- SbI2Cl (P-1), start: r²SCAN, carriers: both: G₀W₀@r²SCAN G₀W₀ conduction-band effective mass in the light-mass direction 0.52 m_e, G₀W₀ conduction-band effective mass in the heavy-mass direction 4.79 m_e, assured G0W0 electron DOS effective mass 1.54 m_e, electron complexity factor (G0W0) 1.7, assured electron complexity factor (G0W0) 1.7, single-shot GW effective mass of holes in the lightest direction 0.58 m_e